DFT results

r²SCAN run on Fe7Co4Ga [No. 123] finished: bulk modulus B = 190 GPa